First-principles data

When the Ge_{Y}-Hf_{Y} associate in C-type Y2O3 (charge -1, spin 1/2, on the Y site with 6 O at a mean 2.28 Å and the Y site with 6 O at a mean 2.28 Å, about C1 symmetry, nucleus: Y with 6 O at 2.20 to 2.35 Å, 3.42 Å from the atom with the most spin) is calculated with PBEsol on HSE06 geometries (remark: the isotropic part lacks core polarization), the isotropic HFCC of ⁸⁹Y is -9.93 MHz and the A_dip(⁸⁹Y) (A∥ = A_iso + 2A_dip) is -1.68 MHz. We ran PBEsol on HSE06 geometries on Y on Hf's site next to Y on Zr's site in HfZrO4 (space group Pc) (polar orthorhombic phase, Hf and Zr in alternate (001) planes, charge -1, spin 1/2, about C1 symmetry, nucleus: Y with 7 O at 2.20 to 2.34 Å, part of the defect, 3.9 Å from the atom with the most spin) (remark: this charge is never the stable one; the isotropic part lacks core polarization) and found that its isotropic HFCC of ⁸⁹Y is 0.85 MHz and its A_dip(⁸⁹Y) (A∥ = A_iso + 2A_dip) is -0.03 MHz. When the Y_{Al}-V_{O} associate in corundum (Al2O3) (charge -1, spin 1/2, about C1 symmetry, nucleus: Y with 7 O at 2.12 to 2.99 Å, part of the defect and with the most spin) is calculated with DD-PBE0 on HSE06 geometries (remark: hardly checked against measurements for such a metal; the orbital term is left out, and may be large; the isotropic part lacks core polarization), the isotropic HFCC of ⁸⁹Y is -10.1 MHz and the A_dip(⁸⁹Y) (A∥ = A_iso + 2A_dip) is -8.57 MHz.